DFT results

| Crystal | System | Theory | Remark | Result |
|---|---|---|---|---|
| clean anatase TiO2(101) | surface Ti atom (bonded to 5 O, and to F of the adsorbate; 0.8 Å below the adsorbate-free surface's top heavy atom) beside intact adsorbed CHF3, coverage = 0.86/nm2 | HSE06 ΔSCF on r2SCAN+rVV10 geometries | its lab check passed, but had no case like this; less sure for a transition metal in a compound | Ti 2p3/2 BE shift from the substrate signal -0.08 eV |
| bare TiN(100) surface | surface Ti atom (bonded to 5 N, and to C of the adsorbate; 0.1 Å below the adsorbate-free surface's top heavy atom) beside intact adsorbed MgCp2, coverage = 0.86/nm2 | r2SCAN ΔSCF on r2SCAN+rVV10 geometries | its lab check passed, but had no case like this; partly dissociated, with a bond stretched by over 18% | Ti 2p3/2 BE shift from the substrate signal 0.13 eV; Ti 2p3/2 XPS shift due to initial-state effects, measured from the substrate's own peak 0.21 eV; Ti 2p3/2 final-state shift vs. the substrate line -0.08 eV |